Computed values

With DFT (PBEsol), we obtain for InGaPSb (#25) (+2% biaxial strain in the (001) plane) (remark: without LO-TO splitting) a maximum zone-center phonon frequency (no LO-TO splitting) of 293 1/cm.